Calculated properties

r2SCAN meta-GGA run on amorphous InGaZnO4 (cooled at 270 K/ps), In atom (neighbours O at 2.05, 2.08, 2.10 and 2.24 Å; nearest metal Ga at 2.94 Å; 2.4 Å from the defect) at an O vacancy (charge +1; the missing O was bonded to 2 In and 1 Ga; nearest metals In at 1.1 Å, In at 2.4 Å, Ga at 2.9 Å, Ga at 3.3 Å and Zn at 3.7 Å) (remark: not checked against measurements; a learned potential made the glass; the structure isn't a minimum in HSE06; this method's Ga and In couplings were 30 to 70% too small in two measured radicals; the isotropic part lacks core polarization; this form is never the stable one in HSE06) finished: isotropic ¹¹⁵In hyperfine coupling = 1122 MHz, principal ¹¹⁵In hyperfine value (smallest in size) = 1070 MHz, principal ¹¹⁵In hyperfine value (middle in size) = 1072 MHz, principal ¹¹⁵In hyperfine value (largest in size) = 1226 MHz